Calculated properties

r²SCAN predicts that the (100) Na<sub>6</sub>MgCl<sub>8</sub> surface (Fm-3m, cubic) has an E<sub>surf</sub> of 0.21 J/m².

r²SCAN+U predicts that the (11-23) Zn<sub>2</sub>Fe<sub>3</sub>CrO<sub>8</sub> surface (R-3m, rhombohedral) has an E<sub>surf</sub> of 1.60 J/m².

r²SCAN gives the (011) silicon(II) sulfide surface (Pnma, orthorhombic) an E<sub>surf</sub> of 0.06 J/m².

r²SCAN predicts that the (110) Cu<sub>2</sub>Al<sub>2</sub>Te<sub>3</sub>S surface (C2, monoclinic) has an E<sub>surf</sub> of 0.39 J/m².

r²SCAN+rVV10 gives the (210) PdInSn<sub>2</sub> surface (P4/mmm, tetragonal) (remark: perhaps lowered by a distortion) an E<sub>surf</sub> of 0.19 J/m².

r²SCAN gives the (101) SrCuScTe<sub>3</sub> surface (Pnma, orthorhombic) an E<sub>surf</sub> of 0.36 J/m².

r²SCAN gives the (210) A15 triniobium germanide surface an E<sub>surf</sub> of 2.11 J/m².

r²SCAN predicts that a (104)-oriented surface of dysprosium rhodium silicide (DyRh2Si2) (P4/nmm) has an E<sub>surf</sub> of 1.77 J/m².